{"formula": "EuPdGe3", "sg": "I4mm", "case": "(100) surface, 8.9 Å film", "xc": "GGA-PBEsol", "mean distance to the nearest neighbour [Å]": 2.602, "distance between the film's outermost nuclei [Å]": 6.929, "shortest distance between two atoms [Å]": 2.395}
{"formula": "Ta2Y2C3", "sg": "C2/m, no. 12", "xc": "GGA-PBEsol", "volume [Å³/atom]": 15.2}
{"formula": "Cu2Sr3Ge3", "sg": "Cmcm, no. 63", "case": "neutral v_Sr center (9-fold site), 32-atom simulation cell", "xc": "optB88-vdW", "density of states within about 0.4 eV of the Fermi level [states/eV per atom]": 0.505}
{"formula": "AgW6", "sg": "C2/m, no. 12", "xc": "GGA-PBEsol", "remark": "without LO-TO splitting", "highest zone-center phonon [cm-1]": 206}
{"formula": "Al4CuPd2", "sg": "P4/mmm, no. 123", "case": "Ga_Al center, 1/16 substitution", "xc": "r2SCAN meta-GGA", "substitution energy [eV]": 0.43}
{"formula": "YIrGa", "sg": "Pnma", "case": "(001) surface, 3.8 Å film", "xc": "HSE06 hybrid DFT", "work function [eV]": 2.70}
{"formula": "HfFr4Te4", "sg": "I-42m, no. 121", "xc": "GGA-PBEsol", "volume [Å³/atom]": 51.0}
{"formula": "In3Bi2SbTe9", "sg": "Cm, no. 8", "xc": "PET-MAD-S 1.6 (machine-learned potential)", "remark": "doubtful: it includes the strain energy of another functional's geometry", "formation energy [eV/atom]": -0.32}
{"formula": "MoV2Ti", "sg": "F-43m, no. 216", "case": "Ag_Mo center, 12.5% Ag substitution", "xc": "TASK", "density of states within about 0.4 eV of the Fermi level [states/eV per atom]": 1.362}
{"formula": "RbBr2Cl", "sg": "Cm, no. 8", "case": "(010) surface plane, 10.2 Å slab", "xc": "DFT-LDA", "electron affinity [eV]": 4.61}
{"formula": "Ru5Mo2", "sg": "R-3m, no. 166", "case": "Au_Ru center (site 3 of 3), 20% Au substitution", "xc": "r2SCAN meta-GGA", "lattice constant a [Å]": 2.742, "lattice constant c [Å]": 47.58, "mean distance from the doped site to its 12 nearest neighbours [Å]": 2.832, "change in volume per atom [%]": 4.189}
{"formula": "AuRb5O2Te", "sg": "P4/mmm, no. 123", "xc": "r2SCAN meta-GGA", "volume [Å³/atom]": 33.9}